Calculated properties

compound; symmetry; theory; result
ZrV2Ru5Ge2; R-3m; r²SCAN; formation energy -0.47 eV per atom
+0.33%-strained InP with Cd doping of 1×10¹⁵ cm⁻³; -; VASP (r2SCAN); "binding energy E_b 45.5 meV; root mean square (RMS) radius 2.34 nm; carrier freeze-out point 80.8 K"
(10-11)-oriented LiAc2Rh3 surface; R-3m; r²SCAN; γ_surf 0.93 J/m2
LiIrS2; P-3m1; r2SCAN+rVV10; magnetic moment per atom 0.00 μB/atom